Calculated properties

| crystal | space group | functional | result |
|---|---|---|---|
| Sn4Zn4SbP7 | P1, #1 | DFT (r2SCAN) | volume per atom 23.6 A^3/atom |
| BiTl2AsCl8 | Immm, #71 | SevenNet-l3i5 (machine-learned potential) | Γ-point frequency of the computational cell's topmost phonon branch 251.4 cm-1 |